## monoclinic ZrO2, N_O–Ge_Zr complex, most favourable atomic arrangement for each defect charge
DD-r2SCAN results
remark: not checked against measurements
V_rel (q = -1, EF = VBM): 3.0 Å^3
relaxation volume (charge state -1, electron reservoir at the CBM): 2.7 Å^3
strain derivative of the defect formation energy, dE_f/dε, for biaxial tension in the (001) plane, q = -1, EF at the VBM: 34 meV/%
linear coefficient of E_f(ε) for uniaxial stress in the [100] direction, ε > 0 in tension, charge state -1, εF at the VBM: -91 meV/%